Simulation summary

Tl2In10Sn3Te19 in C2 | r²SCAN+rVV10 | formation energy: -0.4 eV/atom
CaSn4Te5 in P4/nmm | r²SCAN+rVV10 | formation energy: -0.6 eV/atom